Calculated properties

When HgSnSe (space group P4/nmm) is calculated with r2SCAN meta-GGA, the volume per atom is 28.0 Å³ per atom.

When Ni8MoV (space group No. 83) is calculated with HSE06 hybrid DFT, the N(E) within ~0.2 eV of EF is 0.577 states/eV per atom.

When FeCo3Ni3 (space group I4mm) is calculated with DFT (PBEsol), the magnetic moment per atom is 1.30 μ_B/atom.

We ran HSE12s on W3MoTe8 (space group No. 9) and found that its N(E) within ~0.4 eV of EF is 0.165 states/eV per atom.

We ran HSE06 hybrid DFT on Sr4Se3 (space group No. 166) and found that its E_form is -1.90 eV/atom.

We ran r2SCAN meta-GGA on BiPb2LaO6 (space group No. 148) and found that its D_calc is 8.571 g/cm^3, its mean distance to the closest neighbouring atom is 2.231 Å, its lattice parameter along the a axis is 6.287 Å, its c-axis lattice parameter is 14.57 Å and its ⟨dNN⟩ (Pb site, 3-fold coordination) is 2.544 Å.

We ran PBEsol+DMFT on Co7Hf (space group No. 187) and found that its maximum long-time d-shell magnetic moment in the paramagnetic phase is 0.607 μ_B, its largest equal-time local magnetic moment of any d shell is 1.598 μ_B and its ratio of the quasiparticle effective mass to the band mass is 1.805.

We ran r2SCAN meta-GGA on Ni5PdB2 (space group No. 71) and found that its bulk modulus B is 217 GPa.

When Co2S (space group No. 63) is calculated with r²SCAN+D3(BJ), the volume per atom is 13.5 Å³ per atom.

When Al4Nb2Sc (space group No. 139) is calculated with PBEsol+U, the N(E) within ~0.2 eV of EF is 0.475 states/eV per atom.

When Al6MnCa (space group No. 123) is calculated with HSE06 hybrid DFT (remark: doubtful), the volume per atom is 19.8 Å³ per atom.

We ran DFT (PBEsol) on Ge6SnSi3C6 (space group Pm) (+2% biaxial strain in the (001) plane, other dimensions held) and found that its avg. in-plane stress (+ = tension) is 6.807 GPa.